First-principles data

| crystal | symmetry | case | functional | remark | result |
|---|---|---|---|---|---|
| (10-10)-oriented MoN3W2 surface | #189 | 8.6 Å film | r2SCAN | doubtful | density of states within about 0.2 eV of the Fermi level 0.557 states/eV per atom |
| tin | - | thin (110)-oriented layer, about 10 Å thick | MS2 | doubtful | density of states within about 0.2 eV of the Fermi level 0.630 states/eV per atom |
| (110)-oriented AuSn4 surface | #68 | 5.7 Å film | LDA | doubtful | density of states within about 0.2 eV of the Fermi level 0.448 states/eV per atom |
| half-Heusler AuPbY | - | - | PBEsol | - | density of states within about 0.2 eV of the Fermi level 0.079 states/eV per atom |
| (10-10)-oriented CHfN2Zr2 surface | #164 | 11.2 Å film | r2SCAN | - | density of states within about 0.2 eV of the Fermi level 0.261 states/eV per atom |
| Si2C | Fd-3m | (001) surface, 8.1 Å film | PBE | doubtful | density of states within about 0.2 eV of the Fermi level 0.335 states/eV per atom |
| (110)-oriented CrN2Ti surface | #123 | 6.3 Å film | r2SCAN | - | density of states within about 0.2 eV of the Fermi level 0.161 states/eV per atom; spin polarisation near the Fermi level -23.87 %; largest spin moment on one atom 3.124 μB |
| CuNiTiZn | #99 | - | PBEsol | - | density of states within about 0.2 eV of the Fermi level 0.722 states/eV per atom; mean Fermi velocity 3.108 10⁵ m/s |
| (11-20)-oriented AgAl6 surface | #148 | 3.8 Å film | LDA | - | density of states within about 0.2 eV of the Fermi level 0.362 states/eV per atom |
| (100)-oriented AsBaNi2P surface | #107 | 5.9 Å film | PBEsol | - | density of states within about 0.2 eV of the Fermi level 0.642 states/eV per atom |
| (111)-oriented IrSn2 surface | #225 | 14.7 Å film | r2SCAN | - | density of states within about 0.2 eV of the Fermi level 0.549 states/eV per atom |
| (100)-oriented Au5CuSn6 surface | #12 | 19.8 Å film | r2SCAN | - | density of states within about 0.2 eV of the Fermi level 0.370 states/eV per atom |
| NbSiC2 | R3m | (11-20) surface, 9.6 Å film | optB88-vdW | - | density of states within about 0.2 eV of the Fermi level 0.330 states/eV per atom |
| (010)-oriented HfN5Zr4 surface | #71 | 9.1 Å film | vdW-DF | doubtful | density of states within about 0.2 eV of the Fermi level 0.460 states/eV per atom |
| In2GaS4 | P3m1 | sheet, 2 layers | LDA | - | density of states within about 0.2 eV of the Fermi level 0.430 states/eV per atom |
| HfSTe | #156 | nanosheet, 2 layers | LDA+SOC | - | density of states within about 0.2 eV of the Fermi level 0.244 states/eV per atom |